InN (10-10) surface, otherwise clean, reaction NH3(g) + CH3* → NH2* + CH4(g) (exchange with a surface group; the molecule's H atom bonds to the surface group's C atom, and the rest of the molecule stays on the surface) at a surface In atom, neighbouring N site occupied by H, cell area 1.61 nm² / transition-state theory on HSE06-D3(BJ)//r2SCAN+rVV10 (remark: not checked against measurements; the barrier may be largely the molecule's release from another site) / log10 of the reaction rate per free site in s⁻¹ from the gas at 1 Torr and 400 °C: 1.6 / log10 of the reaction rate per free site in s⁻¹ from the gas at 1 Torr and 550 °C: 1.6 / log10 of the reaction rate per free site in s⁻¹ from the gas at 1 Torr and 700 °C: 1.7 / log10(k/s⁻¹) from the adsorbed state at 400 °C: 1.9 / log10(k/s⁻¹) from the adsorbed state at 550 °C: 3.9 / log10(k/s⁻¹) from the adsorbed state at 700 °C: 5.3
aminated monoclinic HfO2(001), with 3.8 bridging NH2 and 3.8 bridging OH per nm², then modified (added HCl: 0.9 per nm²), recoil ejection of Cl from the surface, kick along the outward normal to the Cl atom, which has 1 Cl-Hf bond to the surface and lies 0.25 Å below the highest atom, 1.06 nm² cell at 0 K, one trajectory after a recoil of 6.103 eV / r2SCAN molecular dynamics / ΔE_pot(t = 8.8 fs): 0.41 eV / ΔE_pot(t = 19.3 fs): 1.11 eV / ΔE_pot(t = 28.3 fs): 1.61 eV / ΔE_pot(t = 38.8 fs): 2.07 eV / ΔE_pot(t = 50.8 fs): 2.48 eV
the reaction ZrCpCl3* + SiH3* → ZrCpCl2* + SiH3Cl* on Si-terminated ZrSi2(021) (axes c < a < b) / rev-vdW-DF2 / TS Zr···Cl distance (bond cleavage): 2.83 angstrom / d_TS(Cl-Si), forming bond: 2.38 angstrom / imaginary frequency of the transition state (magnitude, rigid slab): 39 cm⁻¹ / Q_ads^TS (Bader, net): -0.27 e / ZPE difference between transition state and initial state: -0.03 eV
reaction Rh(acac)(cod)* → Rh(cyclo[CCH2CH2CHCHCH2CH2CH])(acac)* + H* on Rh(211) precovered with 7.9 NH per nm², 1.78 nm² cell, acac: acetylacetonate, cod: 1,5-cyclooctadiene / harmonic transition-state theory on RPBE//rev-vdW-DF2 (remark: the surface itself rearranges; the layer rearranges into a higher form than its reference, and a lower one may exist; any barrier to entering the layer is left out; may be too fast, as any rise to the separated fragments isn't counted) / log10(s_r) at 300 °C, with s_r the reactive sticking coefficient without blocking by the layer: -27.1
bare beta-Si3N4 (0001), band of the symmetric Si-C stretch of CH3 bonded to Si (one mode per cell) at the reacting site after the step SiMe3(NMe2) → SiMe3* + NMe2*, 1.5 nm² per periodic cell / r2SCAN+rVV10 (remark: not checked against measurements; the product may have lower forms) / per-cell infrared absorption intensity for light polarized normal to the surface: 1.1 km/mol
ferroelectric Pca2_1 Hf0.5Zr0.5O2(001) film sandwiched between W(110) electrodes under short-circuit conditions, thickness: 8 cation planes, alloy: ordered, electrodes: bcc W strained to the film, model: abrupt, single-domain, P reference: cubic fluorite, top interface: 100% Sc on the outermost cation sites and 1/2 O removed per site, P direction: bottom to top / r2SCAN+rVV10 (remark: not checked against measurements; the film became distorted at an interface) / top-interface n-type SBH change from its stoichiometric value: -1.25 eV
non-crystalline Ga-Zn oxide of metal composition Ga:Zn = 2:1, Ga atom (bonded to 5 O at 1.85 to 2.07 Å), pristine, quenched model 3 / HSE06 on r2SCAN geometries (remark: such values missed their lab check; a learned potential made the glass) / ⁷¹Ga QCC (C_Q): 19.9 MHz
hydroxylated (0001) slab of wurtzite ZnO (bridging OH: 5.6 nm⁻²), surface Zn atom (bonded to 3 O, and to N of the adsorbate; 1.0 Å below the adsorbate-free surface's top heavy atom) beside the adsorbed product of the step O-H* + Ta(NMe2)5 → O-Ta(NMe2)4* + HNMe2, 0.92 nm⁻² coverage / r2SCAN on r2SCAN+rVV10 geometries (remark: the slab has an unscreened polarization field; the product may have lower forms) / net Bader charge of the zinc atom in the ground state: 1.26 e / Bader charge on core-ionised Zn, counting the hole's positive charge: 1.82 e
cubic dysprosium oxide, H interstitial (H_i), atoms exchanged with reservoirs of the pure elements / rev-vdW-DF2 with HSE06 band edges (remark: a lower state may be missing; the guest's 4f shell is frozen; not checked against measurements) / defect formation enthalpy with the Fermi energy at midgap: 0.12 eV
cubic ruthenium (Ru) (Fm-3m), under (001)[100] shear, all other stress components relaxed / DFT (r2SCAN) (remark: past the first instability in r2SCAN) / Ru–Ru distance for the most elongated Ru–Ru neighbor pair under 7% shear strain: 2.782 angstrom / Ru–Ru distance for the most elongated Ru–Ru neighbor pair under 10.5% shear strain: 2.844 angstrom / Ru–Ru distance for the most elongated Ru–Ru neighbor pair under 14% shear strain: 2.909 angstrom / Ru–Ru distance for the most elongated Ru–Ru neighbor pair under 17.5% shear strain: 2.977 angstrom / Ru–Ru distance for the most elongated Ru–Ru neighbor pair under 21% shear strain: 3.051 angstrom / Ru–Ru distance for the most elongated Ru–Ru neighbor pair under 21.9% shear strain: 3.071 angstrom
zinc selenide (ZnSe), H-N pair (H_i–N_Se), charge 0, atom: Se with 4 Zn at 2.37 to 2.49 Å, 3.5 Å from the defect / DFT (r2SCAN) / net Bader charge on Se in the ground state: -0.80 e / Bader charge difference Δq of Se (defective minus pristine crystal): 0.01 e
cubic Al3InAs4 (P-43m), H interstitial (H_i), ordered alloy, chemical potentials referenced to the elemental phases / hybrid DFT (HSE06) (remark: a lower state may be missing; not checked against measurements) / defect formation enthalpy with the Fermi energy at midgap: 1.31 eV / lowest-formation-energy charge state at midgap: -1 e / defect formation energy of the +1 charge state for E_F at the valence band edge: 0.41 eV / defect formation energy of the -1 charge state for E_F at the valence band edge: 2.39 eV
bare Si(111), with adatoms and rest atoms (2×2), Cl atom (bonded to Hf, and to Si of the surface) of intact adsorbed HfCl4, 0.65 nm⁻² coverage / r2SCAN on r2SCAN+rVV10 geometries (remark: the real surface's full reconstruction is left out; partly dissociated, with a bond stretched by over 18%; at best metastable, as a reacted form is lower) / net Bader charge of the chlorine atom in the ground state: -0.72 e / Bader charge on core-ionised Cl, counting the hole's positive charge: -0.05 e / Bader electrons gained by the adsorbate upon core-hole creation (overestimates the charge transfer): 0.31
H_i in amorphous InGaZnO4 generated with a cooling rate of 3 K/ps, 168-atom supercell, sample 6, E_F at the CBM, referenced to ½H2 / hybrid DFT (HSE06) (remark: a learned potential made the glass; the activation energy is too high, to judge by measurements) / formation energy of the most stable site plus percolation barrier for migration, charge +1: 0.06 eV
diffusion of the Mo self-interstitial along the coincidence interface of tetragonal MoSi2(110) with Ru(0001), commensurate 7:19 supercell, rotated 4.2°, with Ru strained 1.6%/1.3% / DFT (r2SCAN) (remark: this method missed its lab check; an idealized interface; metastable, as the host can rebuild around the defect; the defect's lowest form includes an antisite, and might come apart; a path might leave an antisite behind) / ΔE_m ([-111]): 2.37 eV / migration energy in the plane, orthogonal to [-111]: 2.37 eV / minimum migration barrier over directions, relative to the bulk value: 0.98 eV / migration barrier in the easiest direction minus the bulk's, plus the segregation energy: -2.69 eV
OH-terminated m-ZrO2(-111) (4.5 bridging OH nm⁻²), C atom (in C12H10Co2O6; bonded to 3 C and Co) of reacted dicobalt hexacarbonyl tert-butylacetylene (rearranged), 0.75 nm⁻² coverage / r2SCAN+rVV10 (remark: other products may be lower) / length of the shortest carbon–carbon bond: 1.42 angstrom / d_max(C–C): 1.51 angstrom / d(C–Co): 2.11 angstrom / height h above the top non-H atom of the adsorbate-free slab: 3.2 angstrom
dissociation of Al(CH3CH(CH2)CH3)2(Me-amd)* into Al(CH3CH(CH2)CH3)2* and Me-amd* on Al/Ru-terminated RuAl(110), Me-amd: N,N'-dimethylacetamidinate / optB88-vdW//rev-vdW-DF2 (remark: this method puts whole depositions too far uphill) / ΔE_rxn (species adsorbed separately): 0.01 eV
β-Ga2O3 (C2/m), Al on Ga's site next to a vacancy of O, on the Ga site with 6 O neighbours at a mean 2.00 Å and the O site with 3 Ga neighbours at a mean 1.87 Å, net spin 1 μB at charge +1 and 0 μB at charge 0, in a metastable form at charge +1 / hybrid DFT (HSE06) (remark: one charge is never the lowest (negative U); the pair isn't bound at some charges; such barriers missed their lab check, and real ones can be far lower) / classical thermal barrier for electron capture from the 1D configuration-coordinate model, starting charge state +1: 0.12 eV / Marcus barrier for electron capture in charge state +1: 0.14 eV
diffusion of the interstitial C along the coincidence interface of RuAl(110) with Si-terminated 3C-SiC(111), 13:20 coincidence cell, rotation angle 16.1°, SiC strained by 0.8% and -1.3% / RPBE (remark: the same calculation in r2SCAN missed its lab check; an idealized interface) / segregation energy relative to the same defect in bulk RuAl (negative = favourable): -0.10 eV
O dangling bond (backed by one Si) with added H near the interface of amorphous SiO2 on monolayer MoS2, z = 2.4 Å into amorphous SiO2, with z = 0 at interface 2 / HSE06+D3(BJ) (remark: one site in one model; a lower structure may be missing; this method missed its lab check) / binding energy (positive if bound) relative to interstitial H 5.1 Å into the amorphous SiO2 (Fermi level at the VBM of monolayer MoS2): 3.00 eV / binding energy (positive if bound) relative to interstitial H 5.1 Å into the amorphous SiO2 (Fermi level at mid-gap of monolayer MoS2): 3.58 eV / binding energy (positive if bound) relative to interstitial H 5.1 Å into the amorphous SiO2 (Fermi level at the CBM of monolayer MoS2): 3.13 eV
α-Al2O3 (R-3c), Ca on Al's site next to Mg on Al's site, in its lowest form at each charge / hybrid DFT (HSE06) (remark: the pair may not be bound; not checked against measurements) / charge-state transition level (1-/2-) referenced to the VBM: 1.80 eV / ∂(ε(-1/-2) − E_VBM)/∂P: 7 meV/GPa / pressure coefficient of the energy separation from the (-1/-2) level up to the CBM: 44 meV/GPa
substitutional OH2 on the Se site in a freestanding 2H-WSe2 monolayer / rev-vdW-DF2 (remark: such values missed their lab check) / charge-state transition level (2+/1+) referenced to the VBM: 0.03 eV / charge-state transition level (2+/1+) under the CBM: 1.57 eV / ε(+2/+1) − E_vac: -5.29 eV
cubic cobalt disilicide (CoSi2) (Fm-3m), randomly distributed substitutional Sn on Si sites, Si-site fraction 4%, overall site fraction 2.9/100 / DFT (PBEsol) / shortest Sn–Sn distance: 2.80 angstrom / smallest separation between any tin atom and its nearest cobalt neighbour: 2.42 angstrom / smallest separation between any tin atom and its nearest silicon neighbour: 2.70 angstrom / shortest Co–Co distance: 3.52 angstrom / smallest separation between any cobalt atom and its nearest silicon neighbour: 2.22 angstrom / shortest Si–Si distance: 2.54 angstrom
a Si dangling bond (backed by three O) near the interface of SiO2 on Si(110), 4.3 Å into the amorphous SiO2 from interface 2, total charge 0, reaction: Si• + H2O → Si-OH + H / hybrid DFT (HSE06) (remark: one path at one site in one model; an end point may not be fully relaxed; not checked against measurements) / final-state energy relative to the isolated neutral dangling bond and gas-phase H2O: -0.33 eV